According to DFT (PBEsol), the (11$\bar{2}$0) surface of hexagonal La$_2$PdAgGe$_2$ in P$\bar{6}$m2 (11.0 Å film) has a surface energy σ of 1.28 J m⁻².

At the DFT (r2SCAN) level, the (0001) surface of hexagonal MoPt$_3$Ni$_3$ in P6$_3$/m (6.4 Å film) shows a surface energy σ of 1.91 J m⁻².

At the r2SCAN+D3(BJ)-ATM level, the (11$\bar{2}$0) surface of trigonal Na$_2$SrO$_2$ in P$\bar{3}$m1 (9.4 Å film) shows a surface energy σ of 1.09 J m⁻².

At the r2SCAN+SOC level, the (10-10) surface of LaCuGa in P-62m (12.2 Å film) (remark: doubtful: it includes the strain energy of another functional's geometry) shows a surface energy σ of 1.09 J m⁻².

At the hybrid DFT (HSE06) level, the (11-20) surface of ThCd2 in P6/mmm (7.5 Å film) (remark: doubtful: it includes the strain energy of another functional's geometry) shows a surface energy σ of 1.02 J m⁻².

According to hybrid DFT (HSE06), the (010) surface of IrNi5 in Cm (5.1 Å film) (remark: doubtful: it includes the strain energy of another functional's geometry) has a surface energy σ of 1.89 J m⁻².

According to DFT (r2SCAN), the (010) surface of Sc5HfN6 in C2/m (9.5 Å film) has a surface energy σ of 2.88 J m⁻².

At the MS1 level, the (110) surface of MgNbOsGa in F-43m (11.0 Å film) (remark: doubtful: it includes the strain energy of another functional's geometry) shows a surface energy σ of 2.04 J m⁻².

At the PET-MAD-S 1.6 (machine-learned potential) level, the (110) surface of tetragonal Zr$_3$Pd$_2$Al in P4/mmm (8.5 Å film) shows a surface energy σ of 1.57 J m⁻².

At the DFT-LDA level, the (100) surface of CdSe in Pmmn (4.3 Å film) (remark: doubtful: it includes the strain energy of another functional's geometry) shows a surface energy σ of 0.33 J m⁻².

According to DFT (r2SCAN), the (100) surface of orthorhombic In$_3$AsSSe$_2$ in Pmn2$_1$ (6.2 Å film) has a surface energy σ of 0.47 J m⁻².

According to rev-vdW-DF2, the (010) surface of orthorhombic CuGe$_2$P$_3$ in Imm2 (11.3 Å film) (remark: doubtful: it includes the strain energy of another functional's geometry) has a surface energy σ of 0.94 J m⁻².

According to DFT (PBEsol), the (010) surface of Ti6TaIn5 in Cmmm (19.7 Å film) has a surface energy σ of 1.41 J m⁻².

According to HISS, the (001) surface of orthorhombic Hf$_2$CuSi$_4$ in Cmcm (9.1 Å film) (remark: doubtful: it includes the strain energy of another functional's geometry) has a surface energy σ of 2.05 J m⁻².

At the DFT (PBEsol) level, the (101) surface of tetragonal V$_2$Sn in I4/mmm (12.1 Å film) shows a surface energy σ of 2.17 J m⁻².

According to MACE-MPA-0 (machine-learned potential), the (110) surface of cubic TiFeIrGa in F$\bar{4}$3m (10.5 Å film) has a surface energy σ of 1.92 J m⁻².

According to optB88-vdW, the (100) surface of tetragonal MgFe$_4$Sn$_6$ in I$\bar{4}$2m (9.8 Å film) (remark: doubtful: it includes the strain energy of another functional's geometry) has a surface energy σ of 0.98 J m⁻².

According to vdW-DF2, the (010) surface of monoclinic SrCuBiS$_3$ in P2$_1$/m (3.9 Å film) (remark: doubtful: it includes the strain energy of another functional's geometry) has a surface energy σ of 0.48 J m⁻².

According to PET-OMat-S (machine-learned potential), the cubic Cs₂UBr₆ (111) surface in Fm3̄m (film 12.7 angstroms in thickness) has a surface energy σ of 0.03 J m⁻².

At the MACE-MPA-0 (machine-learned potential) level, the (110) surface of tetragonal YTi$_2$Co$_3$ in P4/mmm (10.5 Å film) shows a surface energy σ of 1.32 J m⁻².

At the DFT (PBEsol) level, the (10$\bar{1}$0) surface of trigonal Zr$_2$Ni$_4$ZnAl in P$\bar{3}$m1 (10.5 Å film) shows a surface energy σ of 2.52 J m⁻².

At the r2SCAN+SOC level, the (110) surface of tetragonal Ta$_4$Al$_5$ in I4/mmm (12.5 Å film) shows a surface energy σ of 2.55 J m⁻².

According to DFT-LDA, the (110) surface of cubic MgZrZn$_2$ in Fm$\bar{3}$m (20.7 Å film) (remark: doubtful: it includes the strain energy of another functional's geometry) has a surface energy σ of 1.45 J m⁻².

At the DFT (r2SCAN) level, the (100) surface of tetragonal Ta$_3$Mo in I4/mmm (6.9 Å film) shows a surface energy σ of 2.73 J m⁻².

At the GAM level, the (110) surface of monoclinic Ta$_8$Nb$_3$ in C2/m (13.3 Å film) (remark: doubtful: it includes the strain energy of another functional's geometry) shows a surface energy σ of 3.26 J m⁻².

According to HISS+SOC, the (110) surface of Zr2Pt2AlBi in I-42d (11.2 Å film) (remark: doubtful: it includes the strain energy of another functional's geometry) has a surface energy σ of 1.84 J m⁻².

At the DFT (PBEsol) level, the (100) surface of tetragonal CoPtCu in I4mm (5.3 Å film) shows a surface energy σ of 2.16 J m⁻².

According to DFT (r2SCAN), the (010) surface of Ca2PdCuAl4 in Amm2 (4.2 Å film) has a surface energy σ of 1.22 J m⁻².

At the PET-OMAD-S (machine-learned potential) level, the (110) surface of tetragonal Pd$_5$Ag$_4$Zn in P4/mmm (8.0 Å film) shows a surface energy σ of 1.42 J m⁻².

At the HISS level, the (0001) surface of Ru in R-3m (4.3 Å film) (remark: doubtful: it includes the strain energy of another functional's geometry) shows a surface energy σ of 2.91 J m⁻².

At the DFT-LDA level, the (110) surface of Ag3CuAl2 in P4mm (10.7 Å film) (remark: doubtful: it includes the strain energy of another functional's geometry) shows a surface energy σ of 1.28 J m⁻².

At the SevenNet-l3i5 (machine-learned potential) level, the (001) surface of orthorhombic Ca$_2$GeS$_4$ in Fddd (3.8 Å film) shows a surface energy σ of 0.42 J m⁻².